DFT results

compound	case	theory	remark	⁶⁷Zn quadrupolar coupling constant C_Q [MHz]
a-InGaZnO4 model prepared by cooling at 3 K/ps	Zn atom (bonded to 4 O at 1.85 to 2.08 Å), no defects, quench #5	HSE06 on r²SCAN geometries	such values missed their lab check; a learned potential made the glass	-28.7